DFT results

Crystal & System & Theory & Remark & Vacancy-hop activation energy relative to Cu self-diffusion (migration barrier difference minus binding energy) [eV] \\
\hline
B on Cu's site in amorphous Cu50Ta50 & mean over sites & RPBE on r2SCAN geometries & the same calculation in r2SCAN missed its lab check; a learned potential made the glass; only 1 site gave a value; sites were chosen for an easy hop of the host's atom & -0.20 \\